formula  symmetry  case  functional  remark  surface energy [J/m^2]
MgPtPd4  Cmmm  (010) surface, 5.8 Å film  HSE06  doubtful: it includes the strain energy of another functional's geometry  1.5
Ti2Cr2C3N  R-3m  (11-20) surface, 7.3 Å film  r²SCAN  -  2.9
K2NaCrF6  Fm-3m  (110) surface, 5.8 Å film  HISS  doubtful: it includes the strain energy of another functional's geometry  0.5
GaAlAsSb  Pmc21  (010) surface, 14.4 Å film  PBEsol  -  0.5
TaSi  No. 198  (001) surface, slab thickness = 7.5 Å  BEEF-vdW  -  2.4
Ni3Ge4  No. 12  (001) surface, slab thickness = 14.0 Å  LDA  doubtful: it includes the strain energy of another functional's geometry  1.5
Co3Pt2Ni4  No. 12  (110) surface, slab thickness = 9.7 Å  HSE06  doubtful: it includes the strain energy of another functional's geometry  1.7
NiCu2Si  No. 119  (100) surface, slab thickness = 9.0 Å  HSE06  doubtful: it includes the strain energy of another functional's geometry  1.5
Fr2Te3  No. 36  (110) surface, slab thickness = 20.8 Å  HSE06  -  0.1
CsHSe  No. 11  (110) surface, slab thickness = 10.8 Å  HSE06  -  0.1
Sc2IrPt  P4/mmm  (110) surface, 6.8 Å film  LDA  doubtful: it includes the strain energy of another functional's geometry  1.9
SrIrIn2  No. 63  (001) surface, slab thickness = 12.1 Å  r²SCAN  -  0.9
BaCu2P4  No. 70  (010) surface, slab thickness = 5.0 Å  HSE12s  doubtful: it includes the strain energy of another functional's geometry  0.7
Rb2MgFeH6  No. 164  (11-20) surface, slab thickness = 11.9 Å  LAK  doubtful: it includes the strain energy of another functional's geometry  0.4
LiCaAs  P4/nmm  (001) surface, 13.7 Å film  PBEsol  -  0.6
Bi3AsTe3  No. 11  (010) surface, slab thickness = 8.6 Å  r²SCAN  doubtful: it includes the strain energy of another functional's geometry  0.2